- film of Pt2Ge(10-11) (P-62m) on AlN(10-10) (P63mc): r²SCAN+rVV10 shortest distance across 1.91 Å, interface dipole 0.844 eV
- Fm-3m Al(100) on Pmc21 AlInN2(010) [wurtzite (10-10)]: r²SCAN+rVV10 shortest distance across 1.89 Å, interface dipole 0.483 eV
- film of Ir(111) (Fm-3m) on Si2CN4(100) (Aea2): r²SCAN+rVV10 shortest distance across 2.03 Å, interface dipole 0.121 eV
- film of TiAl(101) (P4/mmm) on AlGaN2(100) (Pmc21) [wurtzite (11-20)]: r²SCAN+rVV10 shortest distance across 1.96 Å, interface dipole 0.0119 eV
- film of W(110) (Im-3m) on CaF2(111) (Fm-3m), lattice match 3: r²SCAN+rVV10 shortest distance across 2.24 Å, interface dipole 1.54 eV
- Fd-3m LaPt2(111) on Fm-3m K2Se(111): r²SCAN+rVV10 shortest distance across 2.50 Å, interface dipole 3.07 eV
- film of Mo(110) (Im-3m) on MgAl2O4(110) (Fd-3m): r²SCAN+rVV10 shortest distance across 2.18 Å, interface dipole 0.700 eV
- film of RuAl(100) (Pm-3m) on NaCl(100) (Fm-3m): r²SCAN+rVV10 shortest distance across 2.53 Å, interface dipole 1.77 eV